First-principles data

formula; symmetry; case; method; remark; result
RuNb₂N₃; I4/mmm; -; SCAN; -; N(E) within ~0.2 eV of E_F 0.458 states/eV per atom
GaInO₃; R32; -; PBEsol; without LO-TO splitting; highest Γ-point phonon frequency 622 cm-1
KCsClI; P4/mmm; under an applied pressure of 0.5 GPa; PBEsol; doubtful; direction-averaged hole mass m_h (harmonic mean) 0.901 m_0
MnFe₂Pt₂Co₇; Pmm2; -; BLYP; -; "N(E) within ~0.4 eV of E_F 1.154 states/eV per atom; spin polarization ratio near the Fermi energy -44.37 %; maximum site-projected spin moment 3.291 μ_B"
FeGeSi; Fmmm; under biaxial strain of +1.5% in the (001) plane; MACE-MPA-0 (machine-learned potential); -; "energy relative to the unstrained structure 5.117 meV per atom; mean in-plane stress (negative in compression) 3.982 GPa"
orthorhombic Ta₃N₅; -; -; HSE06@PBE; -; computed min. direct gap 2.636 eV
In3AlN4; R3m; on the lattice of In3GaN4; GFN1-xTB (tight binding); -; "single-crystal elastic constant C44 30.45 GPa; polycrystalline Poisson's ratio ν (Hill average) 0.319; longitudinal acoustic velocity (polycrystalline average) 4.741 km/s; transverse acoustic velocity v_T in polycrystalline form 2.446 km/s; Debye temperature from elastic wave velocities 322.9 K"
Ta₄SeTe; -; atomically thin sheet, uniaxially strained in-plane by +1.5%, normal to a shortest lattice vector; PBE; -; work function Φ 3.82 eV
Pb₃P₂O₈; C2; -; PET-OMat-S (machine-learned potential); -; lowest Γ-point phonon frequency excluding acoustic modes (imaginary reported as negative) 53.53 cm-1
PdCu₂AuSn₂; I4mm; -; PET-OMat-S (machine-learned potential); -; lowest Γ-point phonon frequency excluding acoustic modes (imaginary reported as negative) 43.75 cm-1
Zr₈CN₃; C222; under an applied pressure of 4 GPa; PBEsol; -; "lattice parameter a 6.350 angstrom; cell parameter along the b axis 9.449 angstrom; c lattice constant 6.352 angstrom; density 6.830 g/cm^3; average nearest-neighbor distance ⟨d_NN⟩ 2.218 angstrom; average Zr-site bond length (3 nearest neighbors) 2.239 angstrom"
Li₂SrGa₂; I4/mmm; under biaxial strain of +3% in the (001) plane; SCAN; -; average volume per atom 22.9 Å3/atom
Zn₂SnGeO₆; R3; -; PBE; -; conduction-band effective mass 0.19 m_0
Ag₃Au₅; I4/mmm; -; EAM (force field); -; average volume per atom 16.8 Å3/atom
BaFCl; P4/nmm; -1.5% biaxial strain in the (100) plane; PW91; -; conduction-band effective mass 0.55 m_0
Li₃OBr; Pm3̄m; lattice parameters set to Li₃OCl values; PBEsol; -; lowest Γ-point phonon frequency excluding acoustic modes (imaginary reported as negative) 188.9 cm-1